amorphous InGaZnO4, Zn atom (bonded to 4 O; 3.96 Å from the defect) at interstitial H (charge -1; as H on metal; nearest metals Ga at 1.6 Å, Zn at 2.0 Å, Ga at 2.8 Å, In at 3.0 Å and Ga at 3.3 Å) by DFT (r2SCAN) (remark: such values missed their lab check; a learned potential made the glass; usually not the lowest form at this charge; includes a lasting rearrangement of the glass) => C_Q(⁶⁷Zn) 30.2 MHz, electric field gradient asymmetry parameter 0.60